HSE06 on r²SCAN geometries gives a Zn atom (bonded to 4 O; 3.94 Å from the defect) at an O vacancy holding two H (charge +2; as one H on metal and a hydroxyl; the missing O was bonded to 2 In and 1 Zn; nearest metals Zn at 1.9 Å, In at 2.3 Å, In at 2.5 Å, Zn at 2.7 Å and In at 3.4 Å) in amorphous In-Zn-O with In:Zn = 5:1 (remark: such values missed their lab check; a learned potential made the glass; the sign means little, as η is near 1) a C_Q(⁶⁷Zn) of 23.2 MHz.
r²SCAN predicts that a Zn atom (bonded to 4 O; to 5 O without the defect; 3.30 Å from the defect) at interstitial H (charge +1; as a hydroxyl; nearest metals Ga at 2.3 Å, Ga at 2.6 Å, In at 2.8 Å, Zn at 2.9 Å and In at 3.0 Å) in amorphous InGaZnO4 quenched at 3 K/ps (remark: such values missed their lab check; a learned potential made the glass; includes a lasting rearrangement of the glass) has a C_Q(⁶⁷Zn) of 24.0 MHz and a quadrupolar asymmetry parameter ηQ of 0.07.
HSE06 on r²SCAN geometries predicts that a Zn atom (bonded to 4 O at 1.91 to 2.11 Å) (the lower in coupling of 2 such) in amorphous Ga-Zn-O with Ga:Zn = 1:1 (defect-free, quenched sample 7) (remark: such values missed their lab check; a learned potential made the glass) has a C_Q(⁶⁷Zn) of 21.7 MHz.
LAK on r²SCAN geometries gives a Zn atom (bonded to 4 O; 3.59 Å from the defect) at interstitial H (charge -1; as a hydroxyl; nearest metals Ga at 2.4 Å, Zn at 2.4 Å, Zn at 2.8 Å, Zn at 3.0 Å and Zn at 3.1 Å) in amorphous Ga-Zn-O with Ga:Zn = 1:5 (remark: such values missed their lab check; a learned potential made the glass; metals trap two of the electrons, and in HSE06 such forms are almost never as stable as charge +1; includes a lasting rearrangement of the glass) a C_Q(⁶⁷Zn) of 22.0 MHz.
r²SCAN gives a Zn atom (bonded to 4 O; 3.99 Å from the defect) at an O vacancy (charge +2; the missing O was bonded to 1 Ga and 2 Zn; nearest metals Zn at 1.9 Å, Ga at 2.2 Å, Zn at 2.6 Å, Ga at 3.2 Å and Ga at 3.9 Å) in amorphous Ga-Zn-O with Ga:Zn = 1:2 (remark: such values missed their lab check; a learned potential made the glass; includes a lasting rearrangement of the glass) a C_Q(⁶⁷Zn) of 20.2 MHz and a quadrupolar asymmetry parameter ηQ of 0.77.
r²SCAN predicts that a Zn atom (bonded to 4 O; 3.83 Å from the defect) at interstitial H (charge -1; as H on metal; nearest metals In at 1.8 Å, In at 1.9 Å, Zn at 2.9 Å, Zn at 3.0 Å and Zn at 3.2 Å) in amorphous In-Zn oxide (In:Zn = 1:1) (remark: such values missed their lab check; a learned potential made the glass; usually not the lowest form at this charge) has a C_Q(⁶⁷Zn) of 26.7 MHz and a quadrupolar asymmetry parameter ηQ of 0.42.
LAK on r²SCAN geometries predicts that a Zn atom (bonded to 4 O; 2.58 Å from the defect) at interstitial H (charge +1; as a hydroxyl; nearest metals Zn at 2.3 Å, Zn at 2.4 Å, Zn at 2.6 Å, Zn at 2.7 Å and Zn at 2.8 Å) in amorphous In-Zn oxide (In:Zn = 1:5) (remark: such values missed their lab check; a learned potential made the glass; includes a lasting rearrangement of the glass) has a C_Q(⁶⁷Zn) of 18.9 MHz.
LAK on r²SCAN geometries gives a Zn atom (bonded to 3 O; to 4 O without the defect; 1.78 Å from the defect) at an O vacancy (charge 0; the missing O was bonded to 1 Ga and 3 Zn; nearest metals Ga at 1.6 Å, Zn at 1.7 Å, Zn at 1.8 Å, Zn at 2.7 Å and Zn at 3.0 Å) in amorphous indium gallium zinc oxide with an atomic ratio of In:Ga:Zn = 1:3:6 (remark: such values missed their lab check; a learned potential made the glass) a C_Q(⁶⁷Zn) of -20.3 MHz.
LAK on r²SCAN geometries gives a Zn atom (bonded to 3 O; to 4 O without the defect; 3.12 Å from the defect) at interstitial H (charge -1; as a hydroxyl; nearest metals Zn at 2.5 Å, Zn at 2.6 Å, Ga at 2.7 Å, In at 2.7 Å and In at 2.8 Å) in amorphous indium gallium zinc oxide with an atomic ratio of In:Ga:Zn = 5:1:6 (remark: such values missed their lab check; a learned potential made the glass; it may ionize in a larger cell; metals trap two of the electrons, and in HSE06 such forms are almost never as stable as charge +1; includes a lasting rearrangement of the glass) a C_Q(⁶⁷Zn) of 28.9 MHz.
HSE06 on r²SCAN geometries predicts that a Zn atom (bonded to 4 O; 2.53 Å from the defect) at interstitial H (charge +1; as a hydroxyl; nearest metals Ga at 2.3 Å, Zn at 2.5 Å, Ga at 2.7 Å, In at 2.7 Å and Ga at 3.0 Å) in amorphous indium gallium zinc oxide with an atomic ratio of In:Ga:Zn = 3:2:1 (remark: such values missed their lab check; a learned potential made the glass) has a C_Q(⁶⁷Zn) of 25.9 MHz.
LAK on r²SCAN geometries gives a Zn atom (neighbours O at 1.85, 1.86 and 1.92 Å; nearest metal Ga at 3.00 Å; 3.15 Å from the defect) at interstitial H (charge +1; as a hydroxyl; nearest metals Ga at 2.5 Å, In at 2.7 Å, In at 3.0 Å, Zn at 3.0 Å and Ga at 3.1 Å) in amorphous indium gallium zinc oxide with an atomic ratio of In:Ga:Zn = 1:2:1 (remark: such values missed their lab check; a learned potential made the glass) a C_Q(⁶⁷Zn) of 54.9 MHz and a quadrupolar asymmetry parameter ηQ of 0.35.
HSE06 on r²SCAN geometries predicts that a Zn atom (neighbours O at 1.90, 1.98 and 2.04 Å; H at 1.72 Å; nearest metal Ga at 2.91 Å; 1.72 Å from the defect) at interstitial H (charge -1; as H on metal; nearest metals Zn at 1.7 Å, Zn at 1.7 Å, Ga at 2.5 Å, Ga at 3.1 Å and Ga at 3.3 Å) in amorphous Ga-Zn-O with Ga:Zn = 2:1 (remark: such values missed their lab check; a learned potential made the glass; usually not the lowest form at this charge; includes a lasting rearrangement of the glass) has a C_Q(⁶⁷Zn) of 13.3 MHz and a quadrupolar asymmetry parameter ηQ of 0.79.